Simulation summary

Al6P2AsSb3 [P3m1, No. 156], Sn_Sb defect (site 1 of 3), 1 in 12 by HSE06 -> calculated highest occupied to lowest unoccupied eigenvalue gap 0.000 eV
SrZn3Ga9 [P-1, No. 2], Sr_i^0 defect, 26-atom cell, from the pure elements by r²SCAN (remark: doubtful: it includes the strain energy of another functional's geometry) -> defect formation energy -0.1 eV
MnBSi [P21/m], (010) surface, 4.3 Å film by PBEsol+SOC -> surface energy per unit area 2.7 J/m²
Mg2ZrTiO6 [R3, No. 146] by r²SCAN (remark: doubtful) -> directionally averaged hole effective mass (harmonic mean) 3.019 m0
CrNi2 [I4/mmm, No. 139], Vac_Ni^0 defect, 27-atom cell by HSE06 -> D(E) averaged from about 0.4 eV below to about 0.4 eV above E_F 0.715 states/eV per atom
Ba3Al2Sn2, (100)-oriented film, about 11 Å thick, with Cd for the outermost Al by PBEsol -> D(E) averaged from about 0.2 eV below to about 0.2 eV above E_F 0.880 states/eV per atom
HfSnSe2Te2 [P3m1, No. 156] by LDA -> D(E) averaged from about 0.4 eV below to about 0.4 eV above E_F 0.246 states/eV per atom
MgCd2S3 [Immm, No. 71], Se_S defect (site 2 of 2), 1 in 15 by PET-OMat-S (machine-learned potential) -> substitution energy E_sub 0.2 eV
CoTeI, sheet by PBEsol -> electron affinity (EA) 4.2 eV
SrCaCo4GaB3 [C2, No. 5] by AM05 (remark: doubtful: it includes the strain energy of another functional's geometry) -> formation energy -0.2 eV/atom
RhNi7 [Fm-3m, No. 225] by r²SCAN -> D(E) averaged from about 0.4 eV below to about 0.4 eV above E_F 1.158 states/eV per atom, spin polarization around the Fermi energy -67.00 %, largest atomic spin magnetic moment 0.886 μ_B
RuSnPb [Ima2, No. 46] by HSE06 -> longitudinal wave velocity of the polycrystalline aggregate 4.121 km/s, S-wave velocity of the polycrystalline material 2.239 km/s, Debye temperature from elastic constants 272.7 K
Ga4Al3As4Sb3 [P1], Sn substituting for As (site 3 of 4), 1 in 8 by BEEF-vdW (remark: doubtful: it includes the strain energy of another functional's geometry) -> substitution energy E_sub 1.4 eV
HfTaAu [P4/nmm], (100) surface, 8.6 Å film by optB88-vdW (remark: doubtful: it includes the strain energy of another functional's geometry) -> surface energy per unit area 2.3 J/m²
Zr5Ni2 [C2/c, No. 15], (001) surface, 9.3 Å film by HSE06 -> D(E) averaged from about 0.2 eV below to about 0.2 eV above E_F 0.773 states/eV per atom
Mg3Ru2Ga3 [P-62m, No. 189], Pt_Ru defect, 1 in 6 by HSE06 -> substitution energy E_sub -0.9 eV
CaAu5Ga2 [Immm, No. 71] by rev-vdW-DF2 -> D(E) averaged from about 0.4 eV below to about 0.4 eV above E_F 0.390 states/eV per atom
SrScSb [P4/nmm], (100) surface, 9.0 Å film by r2SCAN+SOC (remark: doubtful: it includes the strain energy of another functional's geometry) -> surface energy per unit area 0.8 J/m²
ilmenite NiTiO3 [R-3], Mo substituting for Ti, 1 in 8 by GW (G0W0 from r2SCAN) (remark: not the ground state; doubtful) -> calculated widest gap in the density of states around E_F 1.474 eV, calculated highest occupied to lowest unoccupied eigenvalue gap 0.913 eV
trimagnesium dinitride [P63/mmc, No. 194], (10-10) surface, 6.0 Å film by r²SCAN -> electron affinity (EA) 2.7 eV
RbNaZnS2 [C2/c, No. 15], Ag_Zn defect, 1 in 6 by HSE06 -> substitution energy E_sub 2.5 eV
Ta2Pd9Zn [P4/mmm, No. 123], Vac_Ta^0 defect, 24-atom cell, from the pure elements by HSE06 (remark: doubtful: it includes the strain energy of another functional's geometry) -> defect formation energy 3.2 eV
NiPtS2 [I4122] by PET-OMat-S (machine-learned potential) -> S-wave velocity of the polycrystalline material 2.027 km/s, Debye temperature from elastic constants 262.4 K
LaTaGe, (100)-oriented film, about 8 Å thick (on the ordered crystal's own axes) by PBEsol -> lattice parameter a 4.033 angstrom, b 8.318 angstrom, average nearest-neighbor distance ⟨d_NN⟩ 2.794 angstrom, vertical height h between the lowest and highest atoms 6.328 angstrom